LaYO3 (lanthanum yttriate) (P-3m1), +3.6% equibiaxial strain in (0001), other strain components zero / LDA / softest optical mode frequency at q = 0 (negative if unstable): 65.39 cm-1 / direction-averaged optical dielectric constant: 4.725 / polarization-averaged long-wavelength refractive index: 2.174 / birefringence n∥ − n⊥ relative to the optic axis: 0.002
Ga4AlAs5 (Imm2) / GFN1-xTB (tight binding) / softest optical mode frequency at q = 0 (negative if unstable): 51.20 cm-1
ScAlN2 (R-3m) / rev-vdW-DF2 / softest optical mode frequency at q = 0 (negative if unstable): 211.2 cm-1
Li2PdIn (F-43m) / PBE / softest optical mode frequency at q = 0 (negative if unstable): 132.9 cm-1
InCu3O2 (R-3m), at p = 7.5 GPa / PBEsol / softest optical mode frequency at q = 0 (negative if unstable): 65.66 cm-1
purple plague (gold dialuminide) (Fm-3m), +1.5% strain applied along the [001] axis / PBEsol / softest optical mode frequency at q = 0 (negative if unstable): 226.6 cm-1
spinel zinc chromite, +2.4% equibiaxial strain in (001), other strain components zero / rigid-ion Morse (force field) (remark: not the ground state) / softest optical mode frequency at q = 0 (negative if unstable): 154.3 cm-1
GeSb2S4 (R3m) / vdW-DF-C09 / softest optical mode frequency at q = 0 (negative if unstable): 55.89 cm-1
Ga5Al2P2As5 (R3m) / MACE-MPA-0 (machine-learned potential) / softest optical mode frequency at q = 0 (negative if unstable): 36.14 cm-1
GeSiO4 (Cmmm), +0.8% (001) biaxial strain / rigid-ion Morse (force field) / softest optical mode frequency at q = 0 (negative if unstable): 199.3 cm-1
Pb2CdSn2Te5 (P4mm) / PET-MAD-S 1.6 (machine-learned potential) / softest optical mode frequency at q = 0 (negative if unstable): -41.64 cm-1
wurtzite ZnS (P63mc) / LDA / softest optical mode frequency at q = 0 (negative if unstable): 63.55 cm-1
TaWB2 (R-3m) / PET-OMAD-S (machine-learned potential) / softest optical mode frequency at q = 0 (negative if unstable): 114.5 cm-1
TaWMoN3 (R3), +1.5% (0001) biaxial strain / PET-MAD-S 1.6 (machine-learned potential) / softest optical mode frequency at q = 0 (negative if unstable): 150.3 cm-1
Co6PtPd (P4/mmm) / EAM (force field) / softest optical mode frequency at q = 0 (negative if unstable): 103.9 cm-1
Ga4PAs2Sb (I-42m) / PBE / softest optical mode frequency at q = 0 (negative if unstable): 74.68 cm-1
BiSbS3 (R3m) / PET-MAD-S 1.6+D3(BJ) (machine-learned potential) / softest optical mode frequency at q = 0 (negative if unstable): 45.72 cm-1
AlN (aluminium nitride), -1.6% (0001) biaxial strain / AM05 / softest optical mode frequency at q = 0 (negative if unstable): 225.8 cm-1
TiNbGe2Si2 (F222) / PET-OMAD-S (machine-learned potential) / softest optical mode frequency at q = 0 (negative if unstable): 132.5 cm-1
HfGeO4 (I-4m2) / PBEsol / softest optical mode frequency at q = 0 (negative if unstable): 141.6 cm-1 / direction-averaged optical dielectric constant: 4.219 / polarization-averaged long-wavelength refractive index: 2.054 / birefringence n∥ − n⊥ relative to the optic axis: 0.012
Sr2TiSnO6 (I4/m), +1.6% axial strain along [100] at fixed cross-section / PBEsol / softest optical mode frequency at q = 0 (negative if unstable): -64.50 cm-1
Sn5Ge3Pb4 (P3m1) / MACE-MPA-0 (machine-learned potential) / softest optical mode frequency at q = 0 (negative if unstable): 14.71 cm-1
Al4AsPSb2 (Pm), at 3 GPa / PBE / softest optical mode frequency at q = 0 (negative if unstable): 54.70 cm-1
CdZnSeTe (P3m1), +1% equibiaxial strain in (0001), other strain components zero / PET-OMat-S (machine-learned potential) / softest optical mode frequency at q = 0 (negative if unstable): 36.63 cm-1